DFT-PBEsol gives diffusion of F along the (11-22)[1-100] symmetric tilt GB in hcp Ru (remark: the same calculation in r2SCAN missed its lab check) a sum of migration energy along [1-100] and any defect formation energy of 2.56 eV, a sum of migration energy along [11-2-3] and any defect formation energy of 1.79 eV, a minimum activation energy over directions, referenced to bulk diffusion of -0.13 eV and a difference between grain-boundary and bulk activation energies plus segregation energy (lowest-barrier direction) of -1.12 eV. r²SCAN-D4//ωB97X-D3(BJ) gives the precursor complex in the gas-phase ligand metathesis of WOF4 with SiH2I2 giving WOF3I and SiH2FI (singlet) (remark: not checked against measurements) a relative enthalpy ΔH at 298 K (isolated reactants taken as zero) of -23.0 kJ mol⁻¹. RPBE + harmonic transition-state theory on rescaled rev-vdW-DF2 geometries and vibrations gives near-surface outward diffusion of atomic P in the Si-terminated TaSi2(10-12) slab (1.0 P atoms/nm², from its most stable site up to 2.15 Å deep to that on the surface) (remark: not checked against measurements; a host atom moved far off its site; metastable, as a structure with a displaced host atom lies over 1 eV lower; rough, as the saddle is mainly a motion of other atoms) a log₁₀ rate constant (s⁻¹) at 200 °C of 9.3, a log₁₀ rate constant (s⁻¹) at 300 °C of 9.9 and a log₁₀ rate constant (s⁻¹) at 400 °C of 10.4. PBEsol on HSE06 geometries predicts that the (Fe_i + Au_Si) complex in Si (charge 0, spin 3/2, about Cs symmetry, nucleus: Si with 4 Si at 2.35 to 2.41 Å and 1 Fe at 2.64 Å, 2.64 Å from the atom with the most spin) (remark: another electronic state than HSE06's; not a gapped ground state in this method) has a Voronoi atomic spin population ρ of 0.015 electrons.